Simulation summary

* amorphous HfO₂ sandwiched between Ti₃AlC(001) electrodes, Ti atom (bonded to 1 O at 1.95 Å, 1 C at 2.06 Å and 4 Al at 2.79 to 3.04 Å; in the electrode's outer plane) in a stack: r2SCAN (remark: one small model of the interface; the stack's own moments are left out) ground-state net Bader charge on the titanium atom 1.22 e
* gaseous Te(NMe2)2, name: bis(dimethylamido)tellurium: r2SCAN-D4//ωB97X-D3(BJ) (remark: not checked against measurements; an electronic state is unsure) vertical IP 7.45 eV
* gaseous AlMe3(NH3)⁺, doublet, cation of: amminetrimethylaluminium: ωB97X-D3(BJ) zero-point energy 3.921 eV
* wurtzite ZnO, (0001) film at +1% biaxial strain, uniform polarization reversal through the layered hexagonal structure: r2SCAN (remark: not checked against measurements) polarization switching barrier 199.0 meV per formula unit
* cubic cobalt disilicide (CoSi₂) (space group Fm3̄m), Cu impurity, rich limits set by the pure elements or spontaneous vacancies, ignoring other compounds: PBEsol on r2SCAN geometries (remark: the same calculation in r2SCAN missed its lab check; this route is in doubt) equilibrium E_a for Co-vacancy-assisted diffusion from the ground-state site, Co-rich 5.80 eV, equilibrium activation energy for diffusion by the Si vacancy mechanism, relative to its most stable site (Co-rich limit) 3.38 eV, equilibrium activation energy for diffusion by the Co vacancy mechanism, relative to its most stable site (Si-rich limit) 3.24 eV, equilibrium E_a for Si-vacancy-assisted diffusion from the ground-state site, Si-rich 6.03 eV
* Si0.5Ge0.5(100)-(2×1), with one H on each dimer atom, O atom (in C3H7O; bonded to C, and to Si of the surface) of reacted acetone (turned into C3H7O (with H from the slab, on Si)), coverage 0.82 per nm²: PBEsol ΔSCF on r2SCAN+rVV10 geometries (remark: not checked against measurements; one random arrangement of the alloy; other products may be lower) core-level O 1s binding-energy shift (relative to O bonded to C in gaseous acetone) -1.72 eV
* Σ51 (551)[1-10] symmetric tilt grain boundary in rock-salt TiN: PBEsol + Landauer transport (remark: the same calculation in r2SCAN missed its lab check on pure metals' clean boundaries; its magnetic state is unsure) specific resistance 0.529 fΩ m², mean electron reflectivity 40.1 %, area-normalised Landauer conductance, G/A 0.7583 ×10¹⁵ S/m²
* (103)[010] symmetric tilt grain boundary in θ-CuAl2: r2SCAN (remark: not checked against measurements; may include another fault beside the boundary) grain-boundary energy γ_GB 0.413 J m⁻², area-normalized excess volume -0.02 Å
* cubic calcium fluoride (CaF₂) (space group Fm3̄m), B_Ca center: DD-RSH-CAM (remark: a further charge may be stable; this method missed its lab check) maximum stable charge state 1 e
* gas-phase dissociative ionization e⁻ + MoCp2(OH)2 → MoCp(OH)2 + Cp⁺ + 2 e⁻: ωB97M-V//ωB97X-D3(BJ) (remark: not checked against measurements; a ground state's spin is unsure) reaction threshold energy from thermochemistry at 0 K 10.64 eV
* molecularly adsorbed cyclohexa-1,3-diene on ruthenium (0001), chd: 1,3-cyclohexadiene: rev-vdW-DF2 minimum bond length from adsorbed-species carbon to surface ruthenium 2.16 Å, minimum bond length from adsorbed-species hydrogen to surface ruthenium 1.87 Å, longest C-C bond length in the adsorbate 1.53 Å, C-H bond length of the adsorbed species 1.16 Å
* amorphous mixed oxide of indium, gallium and zinc in the atomic proportions 1:1:2, Zn atom (neighbours O at 1.87, 1.96, 1.99 and 2.01 Å; nearest metal Zn at 2.90 Å; 2.32 Å from the defect) at an O vacancy (charge +1; the missing O was bonded to 1 In, 1 Ga and 2 Zn; nearest metals In at 1.6 Å, Zn at 2.3 Å, Zn at 2.5 Å, Ga at 2.7 Å and Zn at 3.5 Å): HSE06 on r2SCAN geometries (remark: a learned potential made the glass; this form is never the stable one in HSE06) integrated s spin density within the atom's PAW sphere -0.002 electrons, on-site p spin magnetisation within the PAW radius -0.001 electrons, d spin density integrated over the atom's PAW sphere 0.005 electrons
* H-terminated Si(110) except at the reaction site, reaction GeCl2(g) → GeCl2* (addition to dangling bonds; the Ge atom bridges the two sites) at two bonded surface atoms (bare Si and bare Si), 1.25 nm² cell: HSE06-D3(BJ)//r2SCAN+rVV10 with a ωB97M-V cluster correction (remark: not checked against measurements) E(product) − E(separated reactants) -1.26 eV
* hydroxylated (101) surface of α-cristobalite SiO₂, 4.9 OH nm⁻², all single silanols, reaction La-O-H* + HfCl4 → La-O-HfCl3* + HCl (next cycle's ligand exchange; following O-H* + LaCp3 → O-La(C5H5)2* + CpH and then O-La(C5H5)2* + H2O → O-La(C5H5)(OH)* + CpH and then O-La(C5H5)(OH)* + H2O → O-La(OH)2* + CpH; the grafted La is bonded to two O and two OH of the surface), 1.63 nm² cell: transition-state theory on rev-vdW-DF2//r2SCAN+rVV10 (remark: r2SCAN+rVV10 missed its lab check on barriers; a higher saddle may lie on the way; a lower path may exist; other bonds change too; the products lie above the transition state; the reference surface relaxed to a lower form) lg(k/s⁻¹), adsorbed state → TS, at 100 °C -8.9, lg(k/s⁻¹), adsorbed state → TS, at 200 °C -4.2, lg(k/s⁻¹), adsorbed state → TS, at 300 °C -1.1, lg(k/s⁻¹), adsorbed state → TS, at 400 °C 1.1
* hexagonal Al1 Hf1 Pt1 (space group P6̄2m), r2SCAN structure: r2SCAN + Boltzmann transport with a constant mean free path (remark: not checked against measurements) orbital magnetoresistance with the field perpendicular to the current (three-axis average, field × mean free path = 100 T nm) 0.79 %, orbital magnetoresistance with the field perpendicular to the current (three-axis average, field × mean free path = 1000 T nm) 27 %, relative resistivity change from orbital motion in a longitudinal magnetic field, averaged over three axes at Bℓ = 100 T nm 0.35 %, relative resistivity change from orbital motion in a longitudinal magnetic field, averaged over three axes at Bℓ = 1000 T nm 9.5 %
* TiO₂:Zr (rutile, 1 Zr_Ti in 8 f.u.), (101) film clamped to the lattice of MoO2, space group P1: HSE06 on r2SCAN+rVV10 geometries (remark: not checked against measurements; for one orientation of the dopants) calculated bandgap energy 3.66 eV
* 4H-SiC(112̄0) that is otherwise covered with H, reaction PH2* → PH* + H* (decomposition of an adsorbed fragment; the group's H moves to a surface C atom that is bonded to its site) at two bonded surface atoms (Si-PH2 and bare C), 1.07 nm² cell: transition-state theory on HSE06-D3(BJ)//r2SCAN+rVV10 (remark: r2SCAN+rVV10 missed its lab check on barriers) lg(k/s⁻¹) at 1100 °C 9.5, lg(k/s⁻¹) at 1350 °C 10.0, lg(k/s⁻¹) at 1600 °C 10.5
* Al at the Σ3 symmetric tilt boundary with (112) boundary plane and [11̄0] tilt axis in fcc Ir, one solute atom per 0.72 nm²: RPBE (remark: the same calculation in r2SCAN missed its lab check) energy change on moving the solute from a substitutional site in bulk Ir to the most stable segregation site -0.08 eV
* gas-phase dissociation OsMe2 → OsMe + CH3: ωB97M-V//ωB97X-D3(BJ) (remark: not checked against measurements) BDE(0 K) 2.69 eV
* Cl₂/GaN(101̄0) adsorption system with a bare substrate, coverage 1.01 per nm², intact: rev-vdW-DF2//r2SCAN+rVV10 (remark: not checked against measurements; at best metastable, as a reacted form is lower in r2SCAN+rVV10) adsorbate binding energy E_b (more negative = stronger binding) -0.84 eV
* gas-phase dissociative ionization e⁻ + Mo(O)MeCl → Mo(O)Me + Cl⁺ + 2 e⁻: r2SCAN-D4//ωB97X-D3(BJ) (remark: not checked against measurements) reaction threshold energy from thermochemistry at 0 K 17.72 eV
* monoclinic (P21/c) HfO2 with Y on 3.12% of the cation sites and Ta on 3.12% of the cation sites, stress-free, one quasi-random Hf30YTaO64 cell: r2SCAN+rVV10 (remark: not checked against measurements) average high-frequency dielectric constant ε_∞ 4.60
* V_O + F near the interface of a-Al₂O₃ on bixbyite In₂O₃(001), 2.4 Å into the bixbyite In2O3 from interface 1: HISS (remark: one site in one model; shallow levels aren't counted) q (stable for all E_F in the bixbyite In₂O₃ gap) 1 e
* cation–anion co-doped tetragonal HfO₂ (P42/nmc) with Al on 3.12% of cation sites and F on 1.56% of anion sites, stress-free, one quasi-random Hf31AlO63F cell: r2SCAN+rVV10 (remark: the tetragonal cell is distorted, and is tetragonal only on average) cell volume divided by the number of cation sites 33.21 Å^3
* reaction [InF₂(H₂O)₄]⁺ + F⁻ ⇌ [InF₃(H₂O)₃] + H₂O in aqueous solution: PBE0-D3(BJ)/SMD//B3LYP-D4 with 12 explicit outer waters (remark: the same calculation in ωB97M-V/SMD missed its lab check; the method's mean absolute error on like measurements is 2.2 log units) decadic logarithm of the complexation constant at 25 °C 1.3
* wurtzite ZnO with Mg on 4.17% of the cation sites, stress-free, one quasi-random Zn46Mg2O48 cell, lowest unconstrained path found for polarization reversal in 48 formula units: r2SCAN+rVV10 V_TS per cation 23.91 Å^3, axial ratio c/a at the transition state 1.607, calculated bandgap energy (at the transition state) 1.31 eV
* gaseous IrH2Cl2, name: dichlorodihydridoiridium: ωB97X-D3(BJ) zero-point energy 0.488 eV, lowest harmonic wavenumber ν̃_min 83 cm^-1, highest harmonic frequency ω_max 2541 cm^-1
* gas-phase electron-impact dissociative ionization e + SbHBr₂ → SbBr₂⁺ + H + 2e: PBE0-D3(BJ)//ωB97X-D3(BJ) (remark: not checked against measurements) reaction threshold energy from thermochemistry at 0 K 10.57 eV
* zircon-type hafnium silicate, (V_O + V_O) complex, charge +1, spin 1/2, about C2v symmetry, nucleus: O with 1 Si at 1.63 Å and 2 Hf at 2.14 to 2.22 Å, 3.51 Å from the atom with the most spin, mean of 4 alike: HSE06 spin-up minus spin-down p occupation in the atom's PAW sphere 0.006 electrons
* Mg segregant at the Σ11 (113)[11̄0] STGB in fcc Rh, substituting on the most compressed Rh site, one solute atom per 0.84 nm²: r2SCAN (remark: this method missed its lab check) E_seg vs. substitutional solute in bulk Rh (E_seg < 0: segregation favored) 0.00 eV
* amorphous In-Ga oxide (In:Ga = 1:1), Ga atom (bonded to 5 O at 1.83 to 2.12 Å), defect-free, quenched sample 2: LAK on r2SCAN geometries (remark: such values missed their lab check; a learned potential made the glass) gallium-71 quadrupolar coupling C_Q -24.5 MHz
* N-WCl₄* on amorphous Si₃N₄ (4.3 NH₂ nm⁻², 4.3 NH nm⁻²) formed from WCl₅ and N-H* by HCl elimination, reaction WCl4* + H2 → WHCl3* + HCl, 1.16 nm² cell: r2SCAN+rVV10 (remark: its edge-sharing tetrahedra may be unusually reactive; one patch of a glass that a learned potential made; the slab has a lower form) length of the W-H bond created by the reaction, measured in the product 1.71 Å